Calculated properties

DFT-PBE run on Co3Cu (P-6m2, #187), applied [1-100]–[0001] shear of +3.38% finished: net magnetic moment = 1.2 μB/atom
rev-vdW-DF2 run on α-SnSe (Pnma), +1.5% shear strain between [001] and [100] finished: mean distance to the nearest neighbour = 2.780 Å, shortest distance from Se to its first shell of neighbours = 2.778 Å, longest distance from Se to its first shell of neighbours = 2.827 Å
PBE+D3(BJ) run on 6R-TaSe2, initialized in form 2 of R3m finished: resistivity times mean free path, ρλ (along c) = 58.05 10⁻¹⁶ Ω m², energy relative to the trigonal prismatic (2H) structure = -6.56 meV/atom
DFT-PBE run on GeFe2O4 (Fd-3m), +1.5% biaxial strain in the (111) plane finished: net magnetic moment = 1.1 μB/atom
DFT-PBE run on AlAgTe2 (P-3m1, #164), biaxial ε∥ = +3%, (0001) plane finished: lowest optical phonon at the zone centre (negative if imaginary) = 38.87 cm⁻¹
DFT-PBE run on ReMoS2Se2 (Pm, #6), biaxial ε∥ = -1.2%, (001) plane finished: computed band gap = 0.0 eV
PET-MAD-S 1.6 (machine-learned potential) run on Ti6CN5 (P-3m1, #164) finished: shear modulus (Hill average) = 160.0 GPa, Young's modulus (Hill average) = 396.1 GPa, elastic constant C11 = 455.8 GPa, elastic constant C12 = 139.6 GPa, elastic constant C13 = 163.7 GPa, elastic constant C33 = 423.8 GPa
DFT-PBEsol run on TaFeO4 (C2/m, #12) finished: net magnetic moment = 0.8 μB/atom
PBE+SOC run on MoTaS4, sheet finished: work function = 5.9 eV
PET-OMat-S (machine-learned potential) run on Sn2CuAu (P-6m2, #187) finished: shear modulus (Hill average) = 24.39 GPa, Young's modulus (Hill average) = 65.68 GPa, elastic constant C11 = 95.01 GPa, elastic constant C12 = 59.94 GPa, elastic constant C13 = 51.32 GPa, elastic constant C33 = 130.6 GPa
DFT-r2SCAN run on PbIn (C2/m, #12) finished: density of states within about 0.2 eV of the Fermi level = 0.435 states/eV per atom, mean Fermi velocity = 11.27 10⁵ m/s
DFT (LDA) run on GaInSe2 (R3m, #160) finished: lowest optical phonon at the zone centre (negative if imaginary) = 47.30 cm⁻¹
DFT (LDA) run on PtSb4 (Ccce, #68) finished: volume = 24 Å³/atom
EAM (force field) run on Al5Ag (C2/m, #12) finished: shear modulus (Hill average) = 27.23 GPa, Young's modulus (Hill average) = 74.28 GPa, Poisson's ratio (Hill average) = 0.364, longitudinal speed of sound in a polycrystal = 5.613 km/s, transverse speed of sound in a polycrystal = 2.598 km/s, elastic Debye temperature = 341.2 K
DFT-PBEsol run on LaScTa2O8 (Cm), +1.5% uniaxial strain along [001], other dimensions held finished: mean distance to the nearest neighbour = 1.985 Å, shortest distance from Ta to its first shell of neighbours = 1.837 Å, longest distance from Ta to its first shell of neighbours = 2.154 Å
DFT-PBEsol run on AlIn4N5 (R3m, #160) finished: volume = 15 Å³/atom